First-principles data

Task: estimate the r²SCAN+rVV10 result for CdS (cadmium sulfide) (space group #186).
Answer: electron mass (in the ab plane) 0.17 m_e and electron mass (along c) 0.16 m_e
When CdS (wurtzite, P63mc) is measured, the electron mass is 0.205 m_e (in the basal plane) and the electron mass is 0.205 m_e (along c).